DFT-r2SCAN run on α-Sr2Cu(BO3)2, evaluated at temperature T = 600 K finished: phononic part of the thermal conductivity = 1.9 W m-1 K-1, kL (no isotope scattering) = 2.0 W m-1 K-1, lattice thermal conductivity of a polycrystal with 100 nm grains = 1.6 W m-1 K-1, lattice heat diffusivity = 0.66 mm²/s, volumetric specific heat at constant volume = 2.92 MJ/(m³ K), Cv-weighted anharmonic phonon linewidth as % of frequency = 5.1